First-principles data

Compound	Symmetry	System	Functional	Remark	Result
FeCo<sub>7</sub> intermetallic	P4/mmm, #123	-	MEAM (force field)	-	ΔE relative to Fm-3m 1.59 meV/atom
anticotunnite magnesium germanide	-	-	MACE-MPA-0 (machine-learned potential)	-	ΔE relative to Fm-3m 60.41 meV/atom
RbNa<sub>2</sub>Bi intermetallic	Cmcm, #63	-	hybrid DFT (HSE06)	doubtful: it includes the strain energy of another functional's geometry	ΔE relative to Fm-3m 13.13 meV/atom
Cu<sub>2</sub>Ge (copper germanide)	P4/nmm, #129	-	hybrid DFT (HSE06)	doubtful: it includes the strain energy of another functional's geometry	ΔE relative to Fm-3m -96.25 meV/atom
PtPdSi<sub>2</sub> (platinum palladium silicide)	P4/mmm, #123	-	LDA (VWN)	doubtful: it includes the strain energy of another functional's geometry	ΔE relative to Fm-3m 22.84 meV/atom
MgLuCu2	Cmcm	-	r²SCAN-L	doubtful: it includes the strain energy of another functional's geometry	ΔE relative to Fm-3m 52.61 meV/atom
Sr<sub>2</sub>MnNbO<sub>6</sub> (strontium manganese niobium oxide)	Fm-3m, #225	starting from the I4/mmm structure	LAK	doubtful: it includes the strain energy of another functional's geometry	ΔE relative to Fm-3m -0.01 meV/atom
AgPd<sub>2</sub>Zn intermetallic	Fm-3m, #225	starting from the I4/mmm structure	hybrid DFT (HSE06)	-	ΔE relative to Fm-3m -1.03 meV/atom; Poisson's ratio from the Hill-averaged bulk and shear moduli 0.392
double perovskite Ba<sub>2</sub>LuRuO<sub>6</sub>	-	starting from the P-1 structure	MACE-MPA-0 (machine-learned potential)	not the ground state	ΔE relative to Fm-3m 0.00 meV/atom
Fe<sub>3</sub>Zn intermetallic	Immm, #71	-	RPA@PBEsol	doubtful: it includes the strain energy of another functional's geometry	ΔE relative to Fm-3m 2.76 meV/atom
Ca2Rh	I4/mmm	-	OFR2	doubtful: it includes the strain energy of another functional's geometry	ΔE relative to Fm-3m -72.21 meV/atom